corundum V<sub>2</sub>O<sub>3</sub> (R-3c), at 15 GPa by PBEsol (remark: doubtful: differences from other cells or methods may come from unequal k-meshes, smearings or other settings) => largest spin moment on one atom 0.746 μB; vs observed: V2O3 (R-3c) at ambient pressure: ordered moment = 1.2 μB (for V)
VTaO4 (P-4m2), on the lattice of LuTaO4 by optB86b-vdW+U => largest spin moment on one atom 1.903 μB
Rb<sub>6</sub>FeGe<sub>2</sub>O<sub>8</sub> (P-1) by r²SCAN => largest spin moment on one atom 3.630 μB
MnI<sub>2</sub> (C2/m), ε_[010] = -1.6%, uniaxial by PBE => largest spin moment on one atom 4.217 μB; vs observed: unstrained MnI2 (trigonal, P-3m1): ordered moment = 4.6 μB (for Mn, 1.3 K)
Mn2SSe (C222), +2.25% shear strain between [001] and [100] by PBE (remark: doubtful: differences from other cells or methods may come from unequal k-meshes, smearings or other settings) => largest spin moment on one atom 3.895 μB
TiBrCl (Imma) by LAK => largest spin moment on one atom 1.742 μB
Ni2P3O10 (P21/m) by r²SCAN => largest spin moment on one atom 1.840 μB
CaMnAsBi (I4/mmm), +1.5% isotropic strain within the (001) plane by r²SCAN => largest spin moment on one atom 3.936 μB